First-principles data

Ba3OS2Se2Si (space group Cm); HSE06 (remark: doubtful: it includes the strain energy of another functional's geometry); enthalpy of mixing ΔH_mix from the R3m end members Ba3SiS4O and Ba3SiSe4O: -6.042 meV atom⁻¹